Calculated properties

Crystal	Space group	Theory	Cell volume per atom [Å^3/atom]
PuAc3K4S8	No. 166	r2SCAN+rVV10	29.7
Y5LaSb6	No. 12	r2SCAN+rVV10	30.4